First-principles data

TlBa₂TaO₆ in No. 225 / r2SCAN meta-GGA / magnetization M 0.00 μ_B/atom
BaMn₆O₁₂ in No. 12 / r2SCAN+U / magnetization M 0.00 μ_B/atom